B3LYP-D4/C-PCM with no outer waters predicts that [Sn(C6H4O2)2(H2O)2]⁰(aq) (distorted octahedral, singlet, ligand bound by 4 phenolic O; ligand, in any protonation state: catecholate) has a shortest bond length from Sn to the ligand's phenolic O of 2.039 Å, a longest bond length from Sn to the ligand's phenolic O of 2.054 Å and a bond length from Sn to water of 2.230 Å.